formula, space group, case, theory, magnetic moment per atom [Bohr magnetons per atom]
Mn3B4, Immm, biaxially strained by -1.6% in the (100) plane, r2SCAN, 0.93
Y2PdMn3Ga4, P-4m2, -, r2SCAN, 1.14